Pt4Cu5Ge (P-1), (001) surface, 11.5 Å film; PBEsol (remark: doubtful: the average over energy may be far from the value at the Fermi level itself, and can even change the other way); density of states within about 0.2 eV of the Fermi level 0.353 states/eV per atom
TlHgInCl6 (P312, trigonal); PBEsol; hole mass (harmonic mean over directions) 0.862 m_e; shear modulus (Hill average) 5.83 GPa; Young's modulus (Hill average) 15.90 GPa; elastic constant C11 37.73 GPa; elastic constant C12 24.20 GPa; elastic constant C13 14.53 GPa
TaNb4CN4(110) (I4mm, tetragonal), 8.8 Å thick film; r2SCAN; density of states within about 0.2 eV of the Fermi level 0.440 states/eV per atom
NbBSe (R-3m, rhombohedral), 2D slab, 1 layer thick; r2SCAN+D3(BJ); energy of formation -0.88 eV/atom
VMnGa(100) (I4mm, tetragonal), 11.8 Å thick film; r2SCAN (remark: doubtful); calculated band gap 0.00 eV
Pt2S3Se, neutral V_S (site 1 of 3) in a sheet, 36 atoms per supercell; optPBE-vdW (remark: doubtful); electron affinity 5.06 eV
Ti2TaMn3(110) (P4/mmm, tetragonal), 6.3 Å thick film; WC (remark: doubtful); work function 4.18 eV
Zr2CoGe2 (C2/m); r2SCAN; lattice constant a 9.879 Å; lattice constant b 3.959 Å; lattice constant c 9.659 Å; density 7.656 g/cm³; mean distance to the nearest neighbour 2.501 Å; β of the conventional cell 117.4 °
NiIn2Te4 (I-4, tetragonal), neutral Te_In (site 1 of 2), 35 atoms per supercell; AM05; density of states within about 0.4 eV of the Fermi level 0.703 states/eV per atom
C2N2H5Cl (Cmc21), sheet, 3 layers; r2SCAN+D3(BJ); cleavage energy 0.39 J/m2
MoRu7(11-20) (P-6m2, hexagonal), 4.1 Å thick film; HSE06; calculated band gap 0.00 eV
C15 ThOs2, Cu_Os, 1/16 substitution; r2SCAN+rVV10; density of states within about 0.4 eV of the Fermi level 0.904 states/eV per atom
Zr5Si3 (Fmmm), Ga substituting for Si (9-fold site), 1 in 12; PBEsol; density of states within about 0.4 eV of the Fermi level 0.944 states/eV per atom
Hf3Ti2S4Se6, neutral S vacancy (site 2 of 4) in a sheet, 30-atom cell; HSE06; calculated widest gap near the Fermi level 1.075 eV; calculated gap between filled and empty levels 0.000 eV
Ga3PAsSb (P3m1, trigonal), Se_P (site 1 of 2), 1/8 substitution; HSE06; calculated gap between filled and empty levels 0.000 eV
CoPt2Cu (P4/mmm, tetragonal); EAM (force field); shear modulus (Hill average) 59.68 GPa; Young's modulus (Hill average) 163.8 GPa; elastic constant C11 311.5 GPa; elastic constant C12 147.7 GPa; elastic constant C13 193.1 GPa; elastic constant C33 239.4 GPa